Computed values

Within HSE06, a (110) slab of SnPbTe2 (P4/mmm) (thickness t = 12.7 Å) is found to have a calculated VBM–CBM gap of 1.09 eV.